First-principles data

* rhombohedral copper scandium oxide: DFT (r2SCAN) formation energy per atom -2.59 eV/atom
* HfZrSb [I4/mmm]: DFT (r2SCAN) formation energy per atom -0.65 eV/atom